First-principles data

| Formula | Case | Method | Remark | Result |
|---|---|---|---|---|
| clean m-HfO₂(001) | etch step *HfBr2 + HBr(g) → *HfBr2-Br + H (on 1 O), where Br is shared with Hf (HBr splitting its H-Br bond; once the site has reacted with 2 HBr), 1.06 nm² surface cell | r²SCAN+rVV10 | not checked against measurements; other bonds change too; the product isn't quite the equation's; the surface is metastable, as it has a lower form | reverse barrier 1.11 eV |
| Ge(100)-(2×1), with one Br on each dimer atom | etch step (*Ge)GeBr3 + F(g) → *Ge• + GeBr3F(g) (F• breaking the last Ge-Ge back bond; once the site has reacted with 2 Br2), 1.28 nm² cell | r²SCAN+rVV10 | this method missed its lab check on barriers; includes the strain of a crowded layer; other bonds change too; semilocal DFT tends to lower or remove radicals' barriers | transition-state energy relative to the adsorbed products 4.76 eV; highest overall barrier between any state and a later state, with the desorption step counted 0.41 eV |
| hydrogen-terminated Si(001)-2×1 surface, in-plane strain −1.5% (positive = tensile) | reaction H* + H* → H2(g) (recombinative desorption; both atoms leave one Si atom) with both atoms from the first of two neighbouring top atoms that aren't dimerised (SiH-H and SiH-H), 2.29 nm² surface cell | ωB97M-V//r²SCAN+rVV10 | r2SCAN+rVV10 missed its lab check on barriers; a higher saddle may lie on the way | energy barrier of the reverse surface reaction, from adsorbed products -0.05 eV |